Ir4CuAl5 in P4/mmm, (110) surface, 8.4 Å film
functional: r²SCAN
work function: 5.04 eV

magnesium tin oxide (MgSn$_{3}$O$_{4}$) in C2/m, no. 12, two-dimensional (2D) nanosheet, 2 layers
functional: r2SCAN+D3(BJ)
cleavage energy: 0.43 J/m2

lithium nickel silicide (LiNi$_{2}$Si) in Fm$\bar{3}$m, no. 225, (110) facet, 3.9 Å film
functional: r²SCAN
density of states within about 0.2 eV of the Fermi level: 0.318 states/eV per atom

HfZrSe2Te2 in Pm
functional: rVV10
density of states within about 0.4 eV of the Fermi level: 0.240 states/eV per atom

zinc antimonide (Zn$_{3}$Sb$_{2}$) in P$\bar{1}$, no. 2, antimony-site tellurium (site 2 of 2), 1 in 12
functional: r²SCAN
density of states within about 0.4 eV of the Fermi level: 0.153 states/eV per atom

intermetallic LaRhCuZn in R3m, no. 160, (11$\bar{2}$0) facet, 8.5 Å film
functional: HSE
work function: 3.36 eV

La6Co2N in C2/m, (010) surface, 5.7 Å film
functional: GGA-PBEsol
mean distance to the nearest neighbour: 2.343 Å
distance between the film's outermost nuclei: 4.429 Å
shortest distance between two atoms: 2.181 Å

zirconium nickel silicide (ZrNiSi) in I4/mmm, no. 139, (001) facet, 12.9 Å film
functional: r²SCAN
surface energy: 1.83 J/m2

lanthanum zinc hafnium arsenide (LaZnHfAs$_{3}$) in P2$_{1}$/m, no. 11, neutral zinc self-interstitial, 24-atom cell
functional: r²SCAN
density of states within about 0.4 eV of the Fermi level: 0.218 states/eV per atom

intermetallic AgZn$_{4}$ in I4/m, no. 87, (110) facet, 4.3 Å film
functional: HSE
calculated band gap: 0.00 eV

cobalt nickel oxide (Co$_{3}$Ni$_{2}$O$_{8}$) in C2/m, no. 12, (100) facet, 8.9 Å film
functional: GGA-PBEsol
remark: doubtful
surface energy: 0.65 J/m2

Cs3KS2 in P-4m2, neutral Cs vacancy (site 1 of 3), 24-atom cell
functional: HSE
remark: doubtful: the k-mesh, or the interpolation on it, may be too coarse
calculated widest gap near the Fermi level: 2.534 eV